Simulation summary

- Ru(Me-amd)2(CO)2 adsorbed on Ru(0001) precovered with 23.9 B per nm², 1.59 nm² cell, Me-amd: N,N'-dimethylacetamidinate: RPBE//rev-vdW-DF2 (remark: the same calculation in rev-vdW-DF2 missed its lab check on clean surfaces; the surface itself rearranges; the search may have missed a lower arrangement of the layer; the clean surface was searched harder than the layer; it binds differently on the clean surface) change in adsorption energy from the clean surface (positive if weaker) 0.18 eV
- SiH3SiH2 adsorbed on Mo(321) with an I precoverage of 6.3 nm⁻², lateral cell area: 1.11 nm²: r²SCAN+rVV10//rev-vdW-DF2 (remark: the same calculation in rev-vdW-DF2 missed its lab check on clean surfaces; the layer rearranges into a higher form than its reference, and a lower one may exist; an adsorbate has partly split; an adsorbed state may be short-lived) change in adsorption energy from the clean surface (positive if weaker) 1.81 eV
- NH2 adsorbed on an Ir(111) slab already carrying 2.5 Me-amd per nm², 1.61 nm² cell, Me-amd: N,N'-dimethylacetamidinate: rev-vdW-DF2 (remark: this method missed its lab check on clean surfaces; the clean surface's cell may differ in width) change in adsorption energy from the clean surface (positive if weaker) 0.34 eV
- SiH2Cl2 adsorbed on Ru/Si-terminated CsCl-type RuSi(110) precovered with 16.5 Ru per nm², lateral cell area: 0.97 nm²: rev-vdW-DF2 (remark: this method missed its lab check on clean surfaces; the program warned about an electronic state; an adsorbed state may be short-lived; it may split as it lands; it binds differently on the clean surface) change in adsorption energy from the clean surface (positive if weaker) 0.92 eV